Relaxed structures from a DFT study of these cases:
- a regular Si-Si bond with added H and F near the interface of SiO2 on Si(001) (model 2)
- a regular Si-Si bond near the interface of SiO2 on Si(001) (model 2)

They can include metastable forms and reference structures, such as a clean host or a free molecule. Learned potentials proposed many of the starting structures, and made any amorphous part.

A periodic cell (FH7O84Si167), relaxed in r2SCAN:
259
Lattice="12.1738 0 0 0 12.1738 0 0.0833 -0.0539 29.9199" pbc="T T T"
H 12.115 8.18 0.058
Si 9.063 6.952 0.202
Si 7.033 10.752 0.537
Si 4.101 5.239 0.659
O 7.844 7.935 0.652
Si 0.926 0.415 0.826
O 8.594 5.576 0.917
H 3.522 1.23 1.086
Si 10.057 3.011 1.092
O 3.832 6.787 1.051
Si 11.154 7.757 1.09
O 2.03 11.421 1.141
Si 4.906 1.759 1.207
Si 0.02 4.099 1.222
Si 10.901 11.649 1.261
Si 7.304 8.84 1.93
O 2.964 9.092 1.88
Si 6.133 0.051 2.208
Si 8.719 4.591 2.222
Si 1.119 2.335 2.306
Si 4.722 3.751 2.365
Si 3.519 7.641 2.407
Si 9.901 1.151 2.48
Si 12.037 6.067 2.464
Si 10.975 9.655 2.462
Si 2.496 10.558 2.45
Si 6.723 4.267 3.528
Si 5.569 7.992 3.496
Si 7.909 0.66 3.635
Si 9.013 9.185 3.616
Si 4.336 11.489 3.608
Si 2.944 2.999 3.68
Si 1.777 6.669 3.703
Si 10.252 5.455 3.817
Si 0.617 10.218 3.825
Si 11.625 1.811 3.875
Si 6.104 6.116 4.891
Si 3.655 1.153 4.973
Si 7.284 2.473 4.991
Si 2.368 4.829 5.049
Si 9.613 7.344 5.04
Si 4.916 9.704 5.009
Si 8.467 10.989 5.013
Si 0.022 12.101 5.124
Si 10.944 3.651 5.157
Si 1.196 8.421 5.162
Si 4.265 5.467 6.307
Si 1.865 0.555 6.412
Si 5.461 1.82 6.35
Si 9.086 3.028 6.428
Si 7.829 6.693 6.399
Si 11.475 7.878 6.427
Si 3.077 9.08 6.395
Si 6.679 10.35 6.4
Si 10.309 11.535 6.399
Si 0.592 4.261 6.483
Si 6.07 0.001 7.737
Si 4.845 3.644 7.72
Si 3.647 7.258 7.741
Si 9.716 1.187 7.764
Si 1.219 2.387 7.771
Si 8.468 4.864 7.767
Si 12.112 6.078 7.812
Si 7.246 8.516 7.763
Si 10.904 9.719 7.771
Si 2.445 10.904 7.759
Si 7.899 0.573 9.11
Si 11.56 1.771 9.13
Si 3.026 3.024 9.126
Si 6.652 4.236 9.123
Si 1.798 6.703 9.119
Si 5.429 7.902 9.127
Si 9.078 9.1 9.113
Si 0.584 10.321 9.104
Si 4.25 11.556 9.099
Si 10.292 5.446 9.154
Si 3.626 1.171 10.485
Si 7.264 2.38 10.464
Si 10.921 3.595 10.48
Si 2.393 4.865 10.465
Si 6.052 6.081 10.475
Si 9.696 7.301 10.484
Si 1.175 8.523 10.498
Si 4.814 9.745 10.471
Si 8.497 10.922 10.478
Si 12.167 12.115 10.513
Si 5.451 1.759 11.839
Si 9.09 2.954 11.822
Si 0.564 4.257 11.829
Si 4.221 5.473 11.821
Si 7.876 6.705 11.832
Si 6.641 10.362 11.802
Si 1.829 0.534 11.891
Si 11.507 7.915 11.86
Si 2.986 9.179 11.853
Si 10.336 11.467 11.863
Si 1.224 2.421 13.142
Si 4.854 3.614 13.135
Si 8.474 4.823 13.107
Si 3.592 7.331 13.132
Si 9.674 1.097 13.187
Si 12.064 6.077 13.192
Si 7.27 8.584 13.153
Si 6.008 12.108 13.249
Si 10.943 9.688 13.334
Si 2.393 10.904 13.383
Si 11.566 1.734 14.412
Si 1.747 6.745 14.45
Si 5.437 7.947 14.45
Si 3.066 3.005 14.502
Si 6.678 4.218 14.477
Si 10.221 5.415 14.54
Si 7.843 0.497 14.591
Si 9.029 9.178 14.63
Si 0.558 10.293 14.827
Si 4.264 11.477 14.752
Si 10.916 3.513 15.739
Si 2.509 4.948 15.686
Si 6.156 6.134 15.716
Si 7.378 2.431 15.829
Si 9.111 7.117 15.767
Si 12.142 0.124 16.013
Si 3.668 1.254 15.971
Si 1.281 8.367 16.116
Si 4.955 9.567 16.106
Si 8.488 10.974 16.149
O 7.643 6.619 16.326
Si 0.581 4.325 16.879
Si 4.162 6.022 17.036
F 9.889 7.483 17.113
Si 10.101 0.251 17.235
Si 5.574 1.971 17.197
Si 9.324 2.551 17.181
Si 3.356 8.294 17.316
Si 1.808 0.835 17.352
O 11.937 5.65 17.442
Si 6.811 9.939 17.559
Si 0.376 7.076 17.908
O 5.328 3.318 18.079
O 6.094 0.844 18.242
H 2.178 11.84 18.193
Si 1.483 2.927 18.494
O 9.124 3.304 18.647
H 1.614 6.692 18.639
Si 4.272 4.386 18.688
O 3.151 8.663 18.921
O 10.361 10.027 18.924
O 2.901 3.573 19.007
O 11.528 7.675 18.984
Si 6.047 11.6 19.006
Si 10.617 11.575 19.337
Si 7.335 8.405 19.422
O 6.365 7.079 19.489
O 4.55 11.43 19.61
O 8.908 7.989 19.651
Si 10.41 8.597 19.66
O 0.501 2.907 19.783
O 12.151 11.786 19.862
O 4.876 4.945 20.08
Si 8.933 3.126 20.25
O 7.069 11.631 20.266
O 7.986 1.855 20.531
Si 3.046 8.407 20.526
Si 5.436 6.358 20.631
H 6.941 9.201 20.604
O 9.666 11.976 20.593
O 2.392 0.076 20.837
O 10.352 2.81 20.948
Si 8.192 0.328 21.02
O 8.267 4.418 20.971
O 4.157 7.303 20.978
O 1.535 8.03 20.983
Si 3.728 11.335 20.995
O 11.049 8.842 21.13
Si 0.817 -0.018 21.208
Si 11.937 2.764 21.202
O 3.369 9.792 21.278
O 0.244 1.357 21.834
O 11.791 6.481 21.818
Si 0.119 8.016 21.785
O 6.355 5.968 21.916
O 0.129 3.929 22.235
O 4.635 11.82 22.233
Si 7.369 4.752 22.292
O 0.703 11.011 22.317
H 8.049 0.199 22.471
O 6.594 3.395 22.74
Si 12.042 5.35 22.932
O 0.247 8.674 23.27
O 8.273 5.194 23.568
Si 0.102 10.258 23.599
O 1.189 5.799 23.724
Si 4.64 0.05 23.793
O 4.975 1.619 23.838
O 10.749 10.766 23.794
O 10.834 5.344 23.99
Si 6.156 2.662 24.118
O 3.182 11.928 24.428
Si 9.463 4.797 24.602
O 5.752 11.427 24.636
O 9.618 3.186 24.731
O 7.39 1.866 24.817
O 8.243 10.659 24.784
O 5.606 6.391 24.947
O 0.979 10.589 24.924
O 3.268 5.183 25.01
O 6.35 8.904 24.95
Si 9.766 11.109 25.032
O 5.582 3.789 25.111
O 9.715 0.551 25.241
Si 1.686 5.393 25.19
Si 8.888 1.931 25.44
Si 6.762 10.412 25.356
Si 4.777 5.118 25.503
Si 2.425 11.019 25.521
O 0.991 3.972 25.595
Si 6.067 7.626 25.878
O 3.326 9.727 25.892
O 9.221 5.465 26.062
O 1.328 6.605 26.212
O 10.345 10.187 26.225
O 2.928 2.48 26.587
O 7.401 7.254 26.711
O 0.471 1.552 26.814
Si 1.383 2.916 26.769
O 4.885 7.935 26.937
O 2.211 11.79 26.924
O 8.801 2.248 27.02
O 6.697 10.547 26.988
O 4.754 5.191 27.12
H 3.63 2.68 27.216
Si 8.297 6.031 27.265
Si 3.75 9.014 27.293
O 12.046 8.499 27.492
Si 1.122 7.43 27.593
Si 11.162 9.875 27.572
Si 0.931 0.241 27.684
O 7.324 4.826 27.766
O 2.451 8.302 27.938
O 12.05 11.203 27.858
O 5.445 2.935 28.078
O 1.107 3.707 28.137
Si 5.788 4.527 28.155
O 5.522 0.309 28.255
O 4.432 10.073 28.325
Si 5.849 10.882 28.358
O 9.291 0.154 28.485
Si 8.891 1.726 28.53
O 9.168 6.599 28.513
O 0.94 6.288 28.747
O 10.029 9.791 28.757
Si 5.877 1.688 29.035
O 1.268 0.768 29.182
O 7.471 1.831 29.29
Si 1.311 4.787 29.299
O 9.894 2.646 29.4
O 5.498 5.134 29.617
Si 9.402 11.095 29.574
O 2.889 4.694 29.731

A periodic cell (FH7O84Si167), relaxed in r2SCAN:
259
Lattice="12.1738 0 0 0 12.1738 0 0.0833 -0.0539 29.9199" pbc="T T T"
H 12.115 8.174 0.057
Si 9.065 6.949 0.212
Si 7.029 10.748 0.536
Si 4.104 5.24 0.667
O 7.845 7.932 0.661
Si 0.933 0.407 0.815
O 8.595 5.573 0.925
H 3.526 1.231 1.099
Si 10.058 3.007 1.089
O 3.842 6.788 1.056
Si 11.158 7.753 1.095
O 2.038 11.417 1.142
Si 4.912 1.758 1.213
Si 0.021 4.096 1.22
Si 10.906 11.643 1.256
Si 7.306 8.841 1.937
O 2.971 9.092 1.885
Si 6.139 0.049 2.21
Si 8.725 4.587 2.228
Si 1.126 2.33 2.298
Si 4.73 3.752 2.372
Si 3.526 7.641 2.414
Si 9.91 1.147 2.477
Si 12.044 6.063 2.466
Si 10.983 9.654 2.463
Si 2.503 10.558 2.454
Si 6.73 4.27 3.536
Si 5.575 7.995 3.502
Si 7.918 0.661 3.634
Si 9.02 9.188 3.618
Si 4.343 11.491 3.613
Si 2.948 2.999 3.681
Si 1.782 6.669 3.707
Si 10.26 5.454 3.82
Si 0.624 10.219 3.827
Si 11.635 1.808 3.872
Si 6.115 6.124 4.897
Si 3.664 1.156 4.978
Si 7.295 2.475 4.994
Si 9.622 7.347 5.041
Si 4.922 9.707 5.014
Si 8.476 10.993 5.015
Si 2.376 4.83 5.054
Si 0.032 12.102 5.127
Si 10.956 3.649 5.157
Si 1.202 8.423 5.166
Si 4.274 5.476 6.309
Si 1.875 0.558 6.417
Si 5.471 1.826 6.354
Si 9.099 3.029 6.429
Si 7.842 6.703 6.406
Si 11.48 7.885 6.431
Si 3.082 9.086 6.398
Si 6.688 10.354 6.401
Si 10.317 11.541 6.403
Si 0.598 4.262 6.489
Si 6.081 0.004 7.738
Si 4.858 3.657 7.718
Si 3.656 7.267 7.745
Si 9.726 1.191 7.771
Si 1.226 2.388 7.777
Si 8.486 4.87 7.765
Si 12.119 6.085 7.815
Si 7.264 8.531 7.771
Si 10.909 9.727 7.778
Si 2.454 10.908 7.767
Si 7.91 0.567 9.115
Si 11.566 1.774 9.143
Si 3.037 3.042 9.118
Si 6.672 4.24 9.118
Si 1.803 6.718 9.121
Si 5.444 7.914 9.125
Si 9.091 9.119 9.137
Si 0.585 10.334 9.11
Si 4.265 11.562 9.101
Si 10.302 5.46 9.161
Si 3.639 1.191 10.467
Si 7.274 2.376 10.455
Si 10.93 3.608 10.483
Si 2.395 4.879 10.463
Si 6.081 6.092 10.46
Si 9.707 7.313 10.5
Si 1.176 8.54 10.501
Si 4.847 9.757 10.479
Si 8.522 10.941 10.518
Si 12.168 12.118 10.536
Si 5.461 1.754 11.828
Si 9.098 2.945 11.809
Si 0.563 4.29 11.839
Si 4.249 5.476 11.786
Si 7.886 6.713 11.845
Si 2.997 9.208 11.83
Si 6.672 10.356 11.84
Si 1.843 0.58 11.873
Si 11.513 7.94 11.881
Si 10.355 11.481 11.934
Si 1.221 2.453 13.145
Si 4.849 3.61 13.106
Si 8.445 4.793 13.08
Si 3.62 7.344 13.068
Si 9.711 1.15 13.238
Si 12.035 6.097 13.214
Si 7.31 8.579 13.208
Si 2.436 10.965 13.34
Si 6.035 12.123 13.262
Si 10.941 9.676 13.405
Si 1.796 6.769 14.386
Si 5.426 7.951 14.434
Si 11.588 1.849 14.492
Si 3.07 3.022 14.483
Si 6.656 4.193 14.457
Si 10.129 5.433 14.526
Si 7.868 0.523 14.608
Si 9.044 9.108 14.765
Si 0.63 10.383 14.781
Si 4.287 11.495 14.762
Si 2.508 4.969 15.655
Si 6.063 6.095 15.674
Si 10.947 3.666 15.836
Si 7.388 2.448 15.852
Si 9.018 7.005 15.946
F 11.265 7.552 15.881
Si 12.172 0.182 16.033
Si 3.68 1.286 15.962
Si 1.639 8.537 15.966
Si 5.047 9.59 16.114
Si 8.532 11.01 16.163
O 7.473 6.577 16.377
Si 0.64 4.518 16.974
Si 4.14 5.988 17.028
Si 5.574 1.98 17.208
Si 9.34 2.615 17.2
Si 12.208 7.505 17.207
Si 10.127 0.299 17.256
H 9.588 6.949 17.294
Si 3.511 8.283 17.328
Si 1.819 0.927 17.356
Si 6.875 9.974 17.566
O 0.217 5.972 17.678
O 5.32 3.313 18.108
H 2.183 11.966 18.241
O 6.034 0.833 18.256
O 11.397 8.246 18.363
Si 1.481 3.01 18.523
O 9.114 3.365 18.667
Si 4.285 4.395 18.718
O 3.131 8.563 18.911
Si 6.056 11.595 19.029
O 2.903 3.614 19.079
O 9.912 10.187 19.202
O 8.945 7.833 19.446
Si 7.391 8.384 19.363
Si 10.503 11.679 19.415
O 6.351 7.124 19.503
Si 10.334 8.669 19.489
O 4.563 11.345 19.624
O 0.476 2.936 19.794
O 12.078 11.694 19.859
O 4.917 4.964 20.092
Si 8.911 3.205 20.268
O 7.083 11.7 20.284
O 7.894 1.985 20.547
Si 3.033 8.346 20.517
H 7.172 9.201 20.578
O 9.667 0.091 20.678
Si 5.458 6.379 20.654
O 2.355 0.035 20.79
O 1.54 7.867 20.919
O 11.118 8.649 20.886
O 10.327 2.878 20.97
O 8.276 4.505 21.001
O 4.175 7.305 21.016
Si 3.685 11.285 20.977
Si 8.134 0.47 21.056
Si 11.911 2.749 21.21
Si 0.78 12.107 21.172
O 3.267 9.755 21.255
Si 0.115 7.887 21.693
O 0.196 1.309 21.779
O 11.776 6.361 21.786
O 6.362 6.009 21.951
O 4.582 11.766 22.222
O 0.145 3.841 22.309
Si 7.371 4.79 22.328
O 0.686 10.976 22.294
H 7.954 0.334 22.504
O 6.597 3.425 22.759
Si 12.042 5.285 22.95
O 0.176 8.616 23.148
Si 0.082 10.188 23.549
O 8.27 5.214 23.612
O 1.183 5.784 23.723
Si 4.619 0.023 23.774
O 4.983 1.59 23.787
O 10.737 10.71 23.779
O 10.837 5.318 24.01
Si 6.144 2.648 24.109
O 3.162 11.912 24.42
Si 9.463 4.782 24.625
O 5.734 11.399 24.614
O 9.603 3.168 24.725
O 7.375 1.851 24.816
O 8.229 10.639 24.766
O 6.344 8.88 24.948
O 0.988 10.474 24.867
O 3.26 5.184 25.02
O 5.612 6.36 24.952
Si 9.755 11.082 25.014
O 5.541 3.749 25.116
O 9.706 0.527 25.212
Si 1.678 5.389 25.194
Si 6.748 10.393 25.343
Si 8.878 1.907 25.43
Si 4.769 5.097 25.509
Si 2.407 10.97 25.488
O 0.988 3.966 25.604
Si 6.069 7.602 25.879
O 3.338 9.704 25.876
O 9.239 5.438 26.092
O 1.311 6.606 26.204
O 10.329 10.169 26.217
O 2.922 2.45 26.58
O 7.407 7.234 26.706
O 0.461 1.546 26.814
Si 1.383 2.904 26.772
O 4.889 7.916 26.938
O 2.161 11.745 26.882
O 8.802 2.221 27.011
O 6.687 10.543 26.974
O 4.75 5.176 27.125
H 3.631 2.659 27.198
Si 8.3 6.016 27.277
Si 3.752 8.998 27.284
O 12.038 8.495 27.493
Si 1.114 7.426 27.59
Si 11.143 9.864 27.569
Si 0.914 0.223 27.67
O 7.322 4.812 27.772
O 2.448 8.294 27.927
O 12.018 11.201 27.853
O 5.438 2.925 28.083
O 1.127 3.692 28.143
Si 5.785 4.516 28.162
O 5.516 0.3 28.256
O 4.429 10.063 28.314
Si 5.846 10.873 28.351
O 9.287 0.143 28.488
Si 8.889 1.714 28.527
O 9.165 6.594 28.524
O 0.939 6.28 28.74
O 10.013 9.778 28.754
Si 5.873 1.678 29.038
O 1.28 0.74 29.165
O 7.468 1.824 29.283
Si 1.315 4.782 29.3
O 9.889 2.639 29.396
O 5.499 5.128 29.621
Si 9.397 11.085 29.577
O 2.889 4.699 29.741

A periodic cell (FH7O84Si167), relaxed in r2SCAN:
259
Lattice="12.1738 0 0 0 12.1738 0 0.0833 -0.0539 29.9199" pbc="T T T"
H 12.115 8.174 0.057
Si 9.064 6.949 0.212
Si 7.028 10.747 0.537
Si 4.104 5.24 0.667
O 7.845 7.932 0.66
Si 0.934 0.405 0.812
O 8.596 5.574 0.929
H 3.526 1.23 1.102
Si 10.059 3.006 1.089
O 3.845 6.789 1.056
Si 11.158 7.752 1.095
O 2.04 11.417 1.141
Si 4.912 1.758 1.213
Si 0.022 4.095 1.22
Si 10.907 11.642 1.253
Si 7.307 8.841 1.937
O 2.974 9.092 1.886
Si 6.141 0.05 2.21
Si 8.727 4.585 2.229
Si 1.128 2.33 2.297
Si 4.731 3.752 2.371
Si 3.528 7.641 2.414
Si 9.914 1.146 2.478
Si 12.046 6.063 2.466
Si 10.985 9.654 2.463
Si 2.505 10.558 2.454
Si 6.732 4.268 3.536
Si 5.577 7.994 3.502
Si 7.921 0.66 3.633
Si 9.022 9.186 3.617
Si 4.345 11.491 3.613
Si 2.95 2.998 3.681
Si 1.785 6.668 3.707
Si 10.263 5.452 3.821
Si 0.627 10.218 3.827
Si 11.64 1.806 3.873
Si 6.119 6.123 4.897
Si 3.668 1.156 4.977
Si 7.299 2.473 4.993
Si 9.625 7.345 5.041
Si 4.926 9.706 5.013
Si 8.479 10.992 5.013
Si 2.379 4.829 5.054
Si 0.038 12.1 5.129
Si 10.96 3.647 5.157
Si 1.206 8.422 5.166
Si 4.278 5.475 6.309
Si 1.883 0.554 6.419
Si 5.477 1.823 6.353
Si 9.102 3.026 6.43
Si 7.845 6.701 6.406
Si 11.484 7.883 6.43
Si 3.087 9.085 6.399
Si 6.692 10.352 6.4
Si 10.321 11.538 6.4
Si 0.602 4.259 6.489
Si 6.086 0 7.737
Si 4.866 3.656 7.717
Si 3.662 7.267 7.746
Si 9.729 1.186 7.77
Si 1.231 2.384 7.776
Si 8.49 4.868 7.765
Si 12.124 6.083 7.814
Si 7.268 8.529 7.771
Si 10.913 9.725 7.776
Si 2.466 10.906 7.772
Si 7.913 0.561 9.115
Si 11.57 1.768 9.14
Si 3.046 3.036 9.113
Si 6.678 4.24 9.121
Si 1.808 6.716 9.118
Si 5.45 7.912 9.129
Si 9.095 9.117 9.136
Si 0.591 10.335 9.105
Si 4.28 11.554 9.112
Si 10.306 5.457 9.16
Si 3.647 1.188 10.469
Si 7.276 2.37 10.452
Si 10.933 3.601 10.477
Si 2.408 4.874 10.454
Si 6.087 6.093 10.466
Si 9.711 7.311 10.499
Si 1.184 8.542 10.493
Si 4.866 9.75 10.496
Si 8.525 10.937 10.521
Si 12.172 12.115 10.535
Si 5.468 1.751 11.832
Si 9.101 2.935 11.804
Si 0.576 4.276 11.822
Si 4.252 5.475 11.788
Si 3 9.209 11.827
Si 1.847 0.578 11.869
Si 7.894 6.714 11.853
Si 11.52 7.944 11.87
Si 6.697 10.34 11.868
Si 10.356 11.479 11.933
Si 1.227 2.449 13.143
Si 4.857 3.611 13.11
Si 8.451 4.784 13.07
Si 3.616 7.345 13.064
Si 9.716 1.146 13.24
Si 12.064 6.094 13.179
Si 7.345 8.564 13.256
Si 2.437 10.966 13.336
Si 6.039 12.118 13.268
Si 10.954 9.675 13.403
Si 1.792 6.763 14.384
Si 5.416 7.963 14.429
Si 11.595 1.844 14.492
Si 3.072 3.026 14.483
Si 6.665 4.199 14.46
Si 10.184 5.399 14.471
Si 7.873 0.515 14.611
Si 9.108 9.099 14.827
Si 0.626 10.386 14.771
Si 4.28 11.499 14.759
Si 2.516 4.97 15.659
Si 6.078 6.118 15.661
Si 10.966 3.66 15.839
Si 7.391 2.446 15.851
Si 9.102 6.922 15.917
H 11.092 7.354 15.918
Si 12.165 0.176 16.034
Si 3.675 1.289 15.962
Si 1.509 8.505 15.962
Si 4.989 9.585 16.112
Si 8.524 11.007 16.186
O 7.519 6.642 16.277
Si 0.644 4.537 16.987
Si 4.148 6.003 17.027
Si 12.004 7.458 17.104
Si 5.57 1.989 17.204
Si 9.34 2.625 17.198
Si 10.121 0.308 17.264
Si 3.421 8.276 17.31
Si 1.811 0.931 17.354
F 9.629 6.484 17.386
Si 6.831 9.974 17.562
O 0.231 5.991 17.681
O 5.319 3.331 18.091
H 2.178 11.976 18.246
O 6.03 0.85 18.259
O 11.31 8.306 18.275
Si 1.475 3.015 18.524
O 9.113 3.366 18.665
Si 4.279 4.402 18.714
O 3.105 8.565 18.903
Si 6.05 11.609 19.027
O 2.904 3.608 19.072
O 9.888 10.226 19.227
Si 7.341 8.403 19.376
Si 10.5 11.707 19.43
O 6.336 7.111 19.49
O 8.898 7.895 19.488
Si 10.304 8.696 19.463
O 4.558 11.363 19.628
O 0.477 2.931 19.799
O 12.077 11.717 19.863
O 4.905 4.96 20.095
Si 8.908 3.219 20.267
O 7.092 11.711 20.269
Si 3.021 8.346 20.508
O 7.886 2.003 20.551
Si 5.447 6.377 20.649
H 7.056 9.212 20.583
O 9.67 0.129 20.692
O 2.354 0.05 20.801
O 11.137 8.645 20.831
O 1.541 7.852 20.928
O 10.325 2.899 20.971
O 8.269 4.518 20.998
O 4.17 7.313 21.006
Si 3.678 11.29 20.979
Si 8.129 0.488 21.056
Si 11.908 2.758 21.214
O 3.253 9.76 21.24
Si 0.778 12.122 21.179
Si 0.105 7.886 21.675
O 0.189 1.32 21.791
O 11.755 6.365 21.785
O 6.35 6.013 21.949
O 4.582 11.754 22.227
O 0.148 3.852 22.31
Si 7.365 4.798 22.326
O 0.681 10.985 22.294
H 7.935 0.344 22.501
O 6.594 3.431 22.761
Si 12.034 5.294 22.95
O 0.149 8.622 23.128
Si 0.072 10.19 23.542
O 8.264 5.224 23.61
O 1.174 5.797 23.723
Si 4.615 0.022 23.775
O 4.979 1.588 23.779
O 10.73 10.72 23.777
O 10.833 5.318 24.014
Si 6.136 2.65 24.107
O 3.156 11.911 24.417
Si 9.455 4.788 24.623
O 5.727 11.403 24.623
O 9.59 3.172 24.724
O 7.364 1.854 24.82
O 8.224 10.642 24.765
O 6.339 8.882 24.95
O 0.983 10.465 24.86
O 3.255 5.199 25.017
O 5.615 6.358 24.956
Si 9.749 11.087 25.012
O 5.525 3.747 25.113
O 9.697 0.531 25.213
Si 1.672 5.398 25.192
Si 6.745 10.394 25.345
Si 8.869 1.911 25.43
Si 4.762 5.099 25.508
Si 2.399 10.967 25.483
O 0.987 3.972 25.602
Si 6.066 7.604 25.881
O 3.332 9.703 25.875
O 9.232 5.444 26.09
O 1.304 6.612 26.204
O 10.324 10.173 26.215
O 2.919 2.451 26.575
O 7.403 7.241 26.713
O 0.459 1.551 26.812
Si 1.382 2.908 26.768
O 4.881 7.915 26.938
O 2.152 11.743 26.876
O 8.797 2.225 27.012
O 6.687 10.542 26.977
O 4.741 5.174 27.125
H 3.63 2.663 27.189
Si 8.295 6.019 27.277
Si 3.747 8.999 27.283
O 12.033 8.499 27.495
Si 1.109 7.43 27.591
Si 11.137 9.868 27.566
Si 0.909 0.226 27.666
O 7.315 4.814 27.768
O 2.442 8.298 27.929
O 12.009 11.207 27.852
O 5.434 2.924 28.081
O 1.128 3.696 28.141
Si 5.779 4.516 28.159
O 5.515 0.3 28.256
O 4.426 10.064 28.312
Si 5.843 10.873 28.351
O 9.282 0.145 28.488
Si 8.886 1.716 28.527
O 9.162 6.591 28.525
O 0.935 6.282 28.74
O 10.008 9.78 28.752
Si 5.871 1.679 29.037
O 1.279 0.739 29.162
O 7.465 1.827 29.285
Si 1.313 4.784 29.298
O 9.888 2.639 29.397
O 5.497 5.127 29.62
Si 9.394 11.086 29.576
O 2.887 4.702 29.743
